We ran r2SCAN molecular dynamics on the recoil ejection of F from the surface of amorphous InGaZnO₄ slab, bare before 1.7 HF per nm² were added (single recoil event of 6.48 eV, F knocked outward at 0° to the surface normal, starting 0.36 Å below the highest atom, 1 F-Ga bond to the substrate, 1.16 nm² supercell at 0 K) (remark: a learned potential made the glass) and found that its maximum force opposing ejection of the F atom is 3.09 eV/Å, its upward displacement of the F atom at maximum force is 0.62 Å, its ejection angle from the surface normal as the F clears the surface is 22 degrees, its surface-parallel component of the F kinetic energy at escape is 0.17 eV, its slab kinetic energy as the F atom clears the surface is 0.20 eV and its largest substrate-atom displacement u_max at the instant the emitted F gets clear is 0.65 Å.